| Crystal | Space group | Functional | Volume per atom [Å3/atom] |
|---|---|---|---|
| tetragonal Ca2MgAu7 | P-4m2 | r2SCAN | 21.2 |